Calculated properties

Task: estimate the r2SCAN+rVV10 shifted to the HSE06 gap result for Rb2PdI2Cl2 (space group Pmm2, orthorhombic).
Answer: real part of the refractive index for E ∥ a at 589 nm 1.71, n_b(589 nm) 2.13 and refractive index n in the crystallographic c direction at λ = 589 nm 2.04

Q: What does r²SCAN give for K2Sr(SeO4)2 (space group R-3m)?
A: The E_f is -1.71 eV/atom.

Q: What does r²SCAN give for Tl3PaF7 (space group Cm, monoclinic)?
A: The first-neighbor distance r(Pa–F) is 2.20 Å and the first-neighbor distance r(Tl–F) is 2.53 Å.

Task: estimate the r²SCAN result for V4MoMn3 (space group P4/mmm, tetragonal).
Answer: n(V 3d) per atom summed over filled states 3.9, centroid of the occupied V 3d PDOS (E_F = 0) -1.88 eV, n(Mo 4d) per atom summed over filled states 5.4, centroid of the occupied Mo 4d PDOS (E_F = 0) -2.42 eV, n(Mn 3d) per atom summed over filled states 5.8 and centroid of the occupied Mn 3d PDOS (E_F = 0) -2.45 eV

Task: estimate the r²SCAN result for La8Cu3O16 (space group P-1, triclinic).
Answer: magnetization M 0.00 μB/atom

Q: What does r²SCAN give for RhInGa2 (space group Cmcm)?
A: The real part of the dielectric constant at a wavelength of 633 nm is 0.07 and the imaginary part of the dielectric function at 633 nm is 22.

Q: What does r2SCAN+rVV10 give for In5Cl4F3 (space group C2/m)?
A: The n(In 5s) per atom summed over filled states is 1.5, the mean energy of the filled indium 5s states measured from the valence band edge is -2.73 eV, the n(In 5p) per atom summed over filled states is 0.6, the mean energy of the filled indium 5p states measured from the valence band edge is -3.82 eV, the n(Cl 3p) per atom summed over filled states is 5.4 and the mean energy of the filled chlorine 3p states measured from the valence band edge is -3.17 eV.

Task: estimate the r²SCAN result for Zr5RhCu4 (space group P4/mmm, tetragonal).
Answer: avg. Bader charge (Zr) 1.33 e, avg. Bader charge (Rh) -1.65 e and avg. Bader charge (Cu) -1.25 e